Computed values

Q: What does ωB97X-D3(BJ) give for gaseous MoCpH(CO)2 (name: dicarbonyl(cyclopentadienyl)hydridomolybdenum) (remark: a ground state's spin is unsure)?
A: The angle at Mo between the Cp ring center and H is 106 deg.